DFT results

Crystal & Symmetry & Method & Mean on site force constant (Ni) [N/m] & Mean on site force constant (V) [N/m] & Mean on site force constant (O) [N/m] \\
\hline
orthorhombic nickel orthovanadate (Ni$_{3}$V$_{2}$O$_{8}$) & Cmce & r2SCAN+U & 193 & 730 & 240 \\